{"compound": "hexagonal Nb2Fe3Ir", "space_group": "#194", "system": "non-spin-polarized", "method": "r2SCAN meta-GGA", "density [g/cm³]": 11.38, "cohesive energy [eV/atom]": 5.65, "states at Fermi level [per eV per atom]": 1.097}